{"compound": "Ti₂V₃Fe", "space_group": "No. 166", "system": "neutral vacancy on the Ti sublattice (v(Ti)), 24-atom simulation cell", "method": "r2SCAN meta-GGA", "density of states within about 0.4 eV of the Fermi level [states/eV per atom]": 1.099}
{"compound": "CuSbSe", "space_group": "No. 198", "system": "Mn substituting for Sb (Mn(Sb)), 1-in-8 replacement", "method": "r2SCAN meta-GGA", "density of states within about 0.4 eV of the Fermi level [states/eV per atom]": 0.378, "spin polarisation near the Fermi level [%]": -1.76, "net spin moment of the cell [μB]": 4.812, "largest spin moment on one atom [μB]": 4.496}
{"compound": "RhCr₃S₆", "space_group": "No. 148", "method": "r2SCAN meta-GGA", "density of states within about 0.4 eV of the Fermi level [states/eV per atom]": 0.162, "spin polarisation near the Fermi level [%]": 33.25, "largest spin moment on one atom [μB]": 2.821}
{"compound": "WPt₂Ni₂", "space_group": "No. 12", "system": "neutral H interstitial defect (Hᵢ), 30-atom simulation cell", "method": "HSEsol", "density of states within about 0.4 eV of the Fermi level [states/eV per atom]": 0.462}
{"compound": "AgCu₂I₄", "space_group": "No. 5", "method": "GFN1-xTB (tight binding)", "density of states within about 0.4 eV of the Fermi level [states/eV per atom]": 1.499}
{"compound": "Ni₆CuIn₅", "space_group": "No. 187", "method": "r2SCAN meta-GGA", "density of states within about 0.4 eV of the Fermi level [states/eV per atom]": 0.533}
{"compound": "In₄Al₂B₂Sb₇As", "space_group": "No. 44", "method": "DFT (PBEsol)", "density of states within about 0.4 eV of the Fermi level [states/eV per atom]": 0.156, "energy of mixing from In2AlBAs4 and In2AlBSb4 in the Amm2 structure [meV/atom]": 42.29}
{"compound": "TiPd₆In", "space_group": "No. 123", "method": "WC", "density of states within about 0.4 eV of the Fermi level [states/eV per atom]": 0.509}
{"compound": "Sr₂Ni₃", "space_group": "No. 64", "method": "rev-vdW-DF2", "density of states within about 0.4 eV of the Fermi level [states/eV per atom]": 0.854}
{"compound": "Ti3Bi", "space_group": "C2", "system": "neutral Bi-on-Ti antisite (14-fold site), 32-atom cell", "method": "r2SCAN+D3(BJ)", "density of states within about 0.4 eV of the Fermi level [states/eV per atom]": 0.923}
{"compound": "V2GaC", "space_group": "P63/mmc", "method": "DFT-LDA", "density of states within about 0.4 eV of the Fermi level [states/eV per atom]": 0.542}
{"compound": "Mo7CrN8", "space_group": "P3m1", "system": "W substituting for Mo (site 3 of 3), 1 in 14", "method": "DFT-LDA", "density of states within about 0.4 eV of the Fermi level [states/eV per atom]": 0.428}